Simulation summary

Task: estimate the DFT-PBEsol result for the Σ51 (117)[1-10] symmetric tilt grain boundary in fcc Cu (pulled along its normal at 0 K with the lateral lattice held, 48-site bicrystal 2.5 Å across at its narrowest with boundaries 12 Å apart, 450 eV cutoff, strain counted from the clean bicrystal's length, tension positive).
Answer: axial stress at an applied strain of 18% 18.7 GPa